First-principles data

Within r2SCAN, a LaNiZn4(11-20) slab (P-6m2) (without spin polarization) is found to have a vacuum work function of 3.80 eV. Within PBE, a WPt(0 1 1) slab (Pmma) is found to have a vacuum work function of 4.87 eV. a LaRuB2(1 0 1) slab (Pnma) was studied in PBE, where its vacuum work function equals 2.08 eV. an Er3Pt2(01-11) slab (P-3m1) was studied in r2SCAN, where its vacuum work function equals 2.87 eV. A (1 1 0) slab of CuS (copper(II) sulphide) (F-43m) was studied in r2SCAN, where its vacuum work function equals 6.07 eV. Within r2SCAN, a Ba2PdAu(1 0 0) slab (P21/m) is found to have a vacuum work function of 2.95 eV. Within r2SCAN, an Y2Ru2Al(0 0 1) slab (I4/mmm) is found to have a vacuum work function of 3.11 eV. a Ba2AlGe(0 0 1) slab (Pmmn) was studied in r2SCAN+rVV10, where its vacuum work function equals 2.15 eV. Within r2SCAN, a Nd3Cu4Ge4(0 1 1) slab (Immm) is found to have a vacuum work function of 3.47 eV. The (310) surface of PtBe (Pm-3m) was studied in r2SCAN, where its vacuum work function equals 4.71 eV. Within r2SCAN, a BaTh2Au2(1 1 0) slab (I4/mmm) is found to have a vacuum work function of 3.01 eV. an YRu2B2(1 1 1) slab (Fddd) was studied in PBE, where its vacuum work function equals 3.44 eV. a ReIr(0 0 1) slab (Pmma) was studied in PBE, where its vacuum work function equals 5.08 eV. The (111) surface of Li3Pd (Fm-3m) was studied in r2SCAN, where its vacuum work function equals 2.93 eV. a CsCl-type YbPd(1 1 0) slab was studied in r2SCAN+rVV10, where its vacuum work function equals 3.24 eV. Within PBE, a Re2B(2 1 1) slab (I4/mcm) is found to have a vacuum work function of 4.97 eV. a LaAl3Ge(0 0 1) slab (P4/mmm) was studied in PBE, where its vacuum work function equals 2.61 eV. Within r2SCAN+rVV10, a LaNiBi(0 0 1) slab (P4/nmm) (without spin polarization) is found to have a vacuum work function of 2.58 eV. a La3Mg3Ni2Au(0 1 1) slab (Pnma) (without spin polarization) was studied in r2SCAN, where its vacuum work function equals 3.32 eV. Within r2SCAN+rVV10, a B19 MoPt(1 0 1) slab is found to have a vacuum work function of 4.47 eV. a BaAuGa(1 1 0) slab (P213) was studied in r2SCAN, where its vacuum work function equals 2.34 eV. The (102) surface of CaMgSi (Pnma) was studied in r2SCAN, where its vacuum work function equals 3.00 eV. an Er2Pt(1 1 2) slab (Pnma) was studied in r2SCAN, where its vacuum work function equals 3.47 eV. a La2C2Te(0 0 1) slab (Cmcm) was studied in r2SCAN+rVV10, where its vacuum work function equals 4.99 eV. a CaYPd2(1 1 0) slab (Fm-3m) was studied in PBE, where its vacuum work function equals 3.04 eV. Within r2SCAN, a CsCl-type HfOs(1 0 0) slab is found to have a vacuum work function of 3.34 eV. The (211) surface of LaS (Pm-3m) was studied in r2SCAN, where its vacuum work function equals 2.57 eV. When LaS (phase not stated) is measured, the work function is 3.73 eV (1500 K, thermionic emission). Within r2SCAN, a LuIrSi(1 0 1) slab (Pnma) is found to have a vacuum work function of 3.20 eV. Within PBE, a BaY2In3(1 1 0) slab (P4/mmm) is found to have a vacuum work function of 3.20 eV. a L12 Pt3Sn(1 1 1) slab (Pm-3m) was studied in r2SCAN+rVV10, where its vacuum work function equals 5.27 eV. Within r2SCAN+rVV10, a CsCu4As2(0001) slab (P63/mmc) is found to have a vacuum work function of 1.54 eV. a La2NiI(0001) slab (P63/mmc) (without spin polarization) was studied in r2SCAN+rVV10, where its vacuum work function equals 3.74 eV.